* Mg2CdZnO4 (R-3m), +3% uniaxial strain along [0001]: GGA-PBEsol energy relative to the unstrained cell 6.830 meV/atom, uniaxial stress, positive in tension 7.467 GPa
* monoclinic nickel diphosphide, +3% biaxial strain in the (010) plane: r²SCAN energy relative to the unstrained cell 20.66 meV/atom, mean in-plane stress, positive in tension 7.309 GPa
* AgTlGeF6 (P312), -4.5% biaxial strain in the (0001) plane: GGA-PBEsol energy relative to the unstrained cell 15.45 meV/atom, mean in-plane stress, positive in tension -3.003 GPa
* Cd2Zn2S3Te (R3m), -2% biaxial strain in the (0001) plane: DFT-LDA energy relative to the unstrained cell 6.575 meV/atom, mean in-plane stress, positive in tension -2.307 GPa
* InAl6N7 (R3m), +1% uniaxial strain along [0001]: SevenNet-0+D3(BJ) (machine-learned potential) energy relative to the unstrained cell 1.244 meV/atom, uniaxial stress, positive in tension 3.572 GPa
* ordered GaAs0.5Sb0.5 (P-4m2), +2.25% biaxial strain in the (001) plane: PET-OMAD-S+D3(BJ) (machine-learned potential) energy relative to the unstrained cell 6.090 meV/atom, mean in-plane stress, positive in tension 1.728 GPa
* ordered Hg0.75Zn0.25Se (R3m), +2% biaxial strain in the (11-20) plane, other dimensions held: HSE energy relative to the unstrained cell 8.146 meV/atom, mean in-plane stress, positive in tension 2.233 GPa
* alpha-strontium metasilicate, +3.6% biaxial strain in the (001) plane, other dimensions held: r²SCAN (remark: doubtful: two programs disagree under PBEsol) energy relative to the unstrained cell 17.75 meV/atom
* InAl3P2Sb2 (Cm), +2.25% shear strain between [010] and [001]: SevenNet-0 (machine-learned potential) energy relative to the unstrained cell 0.702 meV/atom, shear stress 0.369 GPa
* wurtzite beryllium telluride, +1.5% biaxial strain in the (11-20) plane, other dimensions held: r²SCAN energy relative to the unstrained cell 4.638 meV/atom, mean in-plane stress, positive in tension 2.139 GPa
* Ga3AlAs2Sb2 (Pmm2), +1.6% biaxial strain in the (100) plane, other dimensions held: DFT-LDA energy relative to the unstrained cell 5.589 meV/atom, mean in-plane stress, positive in tension 2.195 GPa
* CrB-type scandium monosilicide, -3% uniaxial strain along [010], other dimensions held: CHGNet 0.3.0 (machine-learned potential) energy relative to the unstrained cell 5.553 meV/atom, uniaxial stress, positive in tension -3.211 GPa